DFT results

When Li2CuAgO4 (Pmm2) is calculated with HISS (remark: doubtful), the calculated energy gap is 0.29 eV.

When a neutral helium interstitial (He(i)) in Cs2LiMnH6 (P-3) (30-atom cell, chemical potentials of the pure elements) is calculated with r2SCAN, the ΔE_f is 0.41 eV.